Computed values

| Crystal | System | Functional | Remark | Result |
|---|---|---|---|---|
| gas-phase reaction TaI5 + H2O → TaI4(OH) + HI | - | CCSD(T)//PBE0-D3(BJ) | not checked against measurements; the barrier from the reactants' complex may be much higher | enthalpy of activation, ΔH‡, at T = 298 K for a single step, with separated reactants as the zero of enthalpy 18.7 kJ mol⁻¹ |
| the gas-phase reaction AsH2(NiPr2) → AsH + HNiPr2 | - | PBE0-D3(BJ) | not checked against measurements; the products need a change of spin | one-step activation enthalpy at 298 K 163.3 kJ mol⁻¹; single-step entropy of activation, ΔS‡, at 298 K and 1 bar -2 J/(mol K) |
| gas-phase reaction Zr(MeCp)2Me(OMe) + H2O → Zr(MeCp)Me(OH)(OMe) + MeCpH | - | ωB97M-V//PBE0-D3(BJ) | not checked against measurements; the barrier from the reactants' complex may be much higher | enthalpy of activation, ΔH‡, at T = 298 K for a single step, with separated reactants as the zero of enthalpy 88.3 kJ mol⁻¹; Gibbs free energy of activation at 298 K and 1 bar (one step, relative to separated reactants) 132 kJ mol⁻¹; Gibbs free energy of activation at 500 K and 1 bar (one step, relative to separated reactants) 164 kJ mol⁻¹; Gibbs free energy of activation at 700 K and 1 bar (one step, relative to separated reactants) 195 kJ mol⁻¹ |
| gas-phase ligand-exchange reaction of MoO$_{2}$I$_{2}$ with SiH$_{3}$N(CH$_{3}$)$_{2}$ to form MoO$_{2}$(N(CH$_{3}$)$_{2}$)I and SiH$_{3}$I | - | PBE0-D3(BJ)//ωB97X-D3(BJ) | not checked against measurements | activation enthalpy at 298 K relative to the separated reactants on the singlet surface 30.4 kJ mol⁻¹ |
| bimolecular oxidative-addition reaction between Ni(PF$_{3}$)$_{3}$(g) and NH$_{3}$(g) producing NiH(NH$_{2}$)(PF$_{3}$)$_{3}$(g) | - | PBE0-D3(BJ)//ωB97X-D3(BJ) | the same calculation in ωB97M-V missed its lab check on activation energies | activation enthalpy ΔH‡ at 298 K for the triplet pathway from isolated reactants 249.4 kJ mol⁻¹ |
| gas-phase reaction HCl + SiH3OSiOSiH3 → SiHCl(OSiH3)2 | second reactant: a molecular model of a twofold Si, which is a silylene; surface modeled: silica | PBE0-D3(BJ)//ωB97X-D3(BJ) | not checked against measurements | activation enthalpy at 298 K relative to the separated reactants on the singlet surface 27.7 kJ mol⁻¹ |
| gas-phase reaction AlH2Cl → AlCl + H2 | - | ωB97M-V//PBE0-D3(BJ) | this method missed its lab check on main-group barriers; the program warned about an electronic state | ΔH‡(298 K), single step 323.9 kJ mol⁻¹ |
| gas-phase reaction InH3 + NH3 → InH2(NH2) + H2 | - | CCSD(T)//PBE0-D3(BJ) | not checked against measurements; the barrier from the reactants' complex may be much higher | enthalpy of activation, ΔH‡, at T = 298 K for a single step, with separated reactants as the zero of enthalpy 75.1 kJ mol⁻¹ |
| vapor-phase ligand metathesis of SiF$_{4}$ with Si$_{2}$H$_{6}$ giving SiHF$_{3}$ and SiH$_{3}$SiH$_{2}$F | - | ωB97M-V//ωB97X-D3(BJ) | not checked against measurements | activation enthalpy at 298 K relative to the separated reactants on the singlet surface 166.3 kJ mol⁻¹ |
| gas-phase reaction TiH(NEt2)3 → Ti(NEt2)2 + HNEt2 | - | ωB97M-V//PBE0-D3(BJ) | not checked against measurements; the saddle lies below the separated products; the program warned about an electronic state; the products need a change of spin | one-step activation enthalpy at 298 K 202.4 kJ mol⁻¹; Gibbs activation energy of the one-step reaction at 298 K and 1 bar 200 kJ mol⁻¹; Gibbs activation energy of the one-step reaction at 500 K and 1 bar 199 kJ mol⁻¹; Gibbs activation energy of the one-step reaction at 700 K and 1 bar 198 kJ mol⁻¹ |
| gas-phase oxidative addition Rh(C2H4)(acac) + CH3CH2I → Rh(C2H4)(C2H5)(acac)I | acac: acetylacetonate | ωB97M-V//ωB97X-D3(BJ) | this method missed its lab check on activation energies; backside and radical paths weren't searched | activation enthalpy at 298 K relative to the separated reactants on the singlet surface -20.4 kJ mol⁻¹ |
| gas-phase reaction SiH3(SH) → SiH2 + H2S | - | ωB97M(2)//PBE0-D3(BJ) | not checked against measurements; the saddle lies below the separated products | one-step activation enthalpy at 298 K 269.5 kJ mol⁻¹ |
| gas-phase reaction SiCl(CH3)3 + Si(OH)(OSiH3)3 → Si(OH)(CH3)3 + SiCl(OSiH3)3 | second reactant: a molecular model of a lone silanol; surface modeled: silica | PW6B95-D3(BJ)//ωB97X-D3(BJ) | not checked against measurements; a lower saddle may exist | activation enthalpy at 298 K relative to the separated reactants on the singlet surface 87.1 kJ mol⁻¹ |
| gas-phase reaction AlCl3 + H2S → AlCl2(SH) + HCl | - | CCSD(T)//ωB97M-V | not checked against measurements; the saddle lies below the separated products; the barrier from the reactants' complex may be much higher | enthalpy of activation, ΔH‡, at T = 298 K for a single step, with separated reactants as the zero of enthalpy 18.9 kJ mol⁻¹ |
| gas-phase reaction SiH3OCH(CH2N(CH3)2)(CH3) → SiHOCH(CH2N(CH3)2)(CH3) + H2 | - | r2SCAN-D4//PBE0-D3(BJ) | the same calculation in ωB97M-V missed its lab check on main-group barriers | ΔH‡(298 K), single step 235.8 kJ mol⁻¹ |
| the gas-phase reaction SnMe3(NEt2) → SnMe3(NHEt) + C2H4 | - | ωB97M-V//PBE0-D3(BJ) | not checked against measurements | one-step activation enthalpy at 298 K 250.6 kJ mol⁻¹; Gibbs activation energy of the one-step reaction at 298 K and 1 bar 250 kJ mol⁻¹; Gibbs activation energy of the one-step reaction at 500 K and 1 bar 250 kJ mol⁻¹; Gibbs activation energy of the one-step reaction at 700 K and 1 bar 251 kJ mol⁻¹ |
| formation of GaF$_{2}$ and CH$_{3}$F from GaF$_{3}$ and CH$_{3}$ via gas-phase abstraction | - | PBE0-D3(BJ)//ωB97X-D3(BJ) | the same calculation in ωB97M-V missed its lab check on activation energies | Δ‡H at 298 K (doublet PES, referenced to separated reactants) 93.4 kJ mol⁻¹ |
| gas-phase abstraction Pt(acac)2 + H → Pt(CH3C(O)CHC(CH2)O)(acac) + H2 | acac: acetylacetonate | ωB97M-V//ωB97X-D3(BJ) | this method missed its lab check on activation energies | Δ‡H at 298 K (doublet PES, referenced to separated reactants) 29.9 kJ mol⁻¹ |
| gas-phase reaction Pd(hfac)2 + H2 → PdH(hfac) + Hhfac | hfac: hexafluoroacetylacetonato | r2SCAN-D4//ωB97M-V | not checked against measurements; the saddle lies below the separated products; oxidative addition wasn't searched | enthalpy of activation, ΔH‡, at T = 298 K for a single step, with separated reactants as the zero of enthalpy 89.5 kJ mol⁻¹ |
| gas-phase reaction MoH2Cp2 + cyclo[OSiH2OSiH2OSiH2OSiH2] → MoH(OSiH2OSiH2OSiH2OSiH3)Cp2 | second reactant: a molecular model of a siloxane ring of four Si; surface modeled: silica | PW6B95-D3(BJ)//ωB97X-D3(BJ) | not checked against measurements; part of the path wasn't followed, so the barrier may be higher | activation enthalpy at 298 K relative to the separated reactants on the singlet surface 178.1 kJ mol⁻¹ |
| gas-phase reaction WBr5 + H2 → WHBr4 + HBr | - | ωB97M-V | not checked against measurements; spin-orbit coupling is treated only roughly | enthalpy of activation, ΔH‡, at T = 298 K for a single step, with separated reactants as the zero of enthalpy 90.4 kJ mol⁻¹; Gibbs free energy of activation at 298 K and 1 bar (one step, relative to separated reactants) 127 kJ mol⁻¹; Gibbs free energy of activation at 500 K and 1 bar (one step, relative to separated reactants) 153 kJ mol⁻¹; Gibbs free energy of activation at 700 K and 1 bar (one step, relative to separated reactants) 180 kJ mol⁻¹; ΔS$_{act}$ at 298 K, 1 bar (one step, reactants at infinite separation) -123 J/(mol K) |
| gas-phase reaction GeCl3(NEtMe) → GeCl3(NHMe) + C2H4 | - | PBE0-D3(BJ) | not checked against measurements | one-step activation enthalpy at 298 K 284.8 kJ mol⁻¹; single-step entropy of activation, ΔS‡, at 298 K and 1 bar 0 J/(mol K) |
| gas-phase reaction Rh(allyl)(CO)2 + NH3 → Rh(NH2)(CO)2 + propene | - | ωB97M(2)//PBE0-D3(BJ) | not checked against measurements; the saddle lies below the separated products; the barrier from the reactants' complex may be much higher | enthalpy of activation, ΔH‡, at T = 298 K for a single step, with separated reactants as the zero of enthalpy 84.7 kJ mol⁻¹ |
| gas-phase reaction CoCp(CO)2 + C6H5OH → Co(OC6H5)(CO)2 + CpH | second reactant: a molecular model of a phenolic hydroxyl; surface modeled: an oxidised carbon mask, or a resist | r2SCAN-D4//ωB97X-D3(BJ) | not checked against measurements; the saddle lies below the separated products | activation enthalpy ΔH‡ at 298 K for the triplet pathway from isolated reactants 116.3 kJ mol⁻¹ |